Simulation summary

1. alpha-cristobalite SiO2 (101) surface carrying 4.9 × 10¹⁴ single silanols/cm², band of the bend of OH bonded to Si (mixed with the motion of the slab's own bonds; Si-O stretch of OH bonded to Si; the higher in wavenumber of 2 such; 4 modes per cell) at the reacting site before the step O-H* + Hf(OMe)4 → O-Hf(OMe)3* + MeOH, A_cell = 1.6 nm²: PBEsol (remark: not checked against measurements; rough, from few k-points) total in-plane IR intensity per cell (both components added) 290 km/mol
2. Co(0001), with a full layer of H in fcc hollows, band of the in-plane vibration of H bonded to three Co (the 4th highest in wavenumber of 4 such; 6 modes per cell), 0.8 nm² cell: rev-vdW-DF2 (remark: not checked against measurements) out-of-plane IR intensity per cell 0.0 km/mol
3. AlN(10-10) with NH2 and H coadsorbed one per site on all first-layer Al and N atoms respectively, band of the rock of CH3 bonded to C (mixed with the C-C stretch of CH3 bonded to C; N-C stretch of CH2 bonded to C and N; the 2nd highest in wavenumber of 3 such; 3 modes per cell) at the reacting site after the step N-H* + Hf(NEtMe)4 → N-Hf(NEtMe)3* + HNEtMe, A_cell = 0.9 nm²: PBEsol (remark: not checked against measurements; the product may have lower forms) out-of-plane IR intensity per cell 1.9 km/mol
4. Si(100)-(2×1)-H phase with all dimers doubly occupied as H–Si–Si–H, band of the rock of CH3 bonded to Si (mixed with the antisymmetric Si-C stretch of CH3 bonded to Si; the 3rd highest in wavenumber of 3 such; 3 modes per cell) at the reacting site after the step Si-H* + SiMe3Cl → Si-SiMe3* + HCl, A_cell = 1.2 nm²: PBEsol (remark: not checked against measurements; the product may have lower forms) out-of-plane IR intensity per cell 0.1 km/mol